{"compound": "Ba2Ca4Co6I3", "space_group": "P-6m2", "method": "r2SCAN", "remark": "the magnetic order is undecided", "maximum on-site magnetic moment [μ_B]": 1.76, "saturation magnetisation μ_0M_s [T]": 0.07, "unsigned degree of spin polarisation at EF [%]": 6, "energy by which FM order is favored over the best competing order [meV per magnetic atom]": 0.0}
{"compound": "Cu8Au2Si", "space_group": "C2/m", "system": "(20-1) surface", "method": "r2SCAN", "specific surface energy [J/m²]": 1.38}
{"compound": "monoclinic Ni5Cu6", "space_group": "C2/m", "system": "(112) surface plane", "method": "r2SCAN", "specific surface energy [J/m²]": 1.84}
{"compound": "monoclinic SiAs2Se4", "space_group": "Cm", "system": "(010) surface plane", "method": "r²SCAN+rVV10", "specific surface energy [J/m²]": 0.39}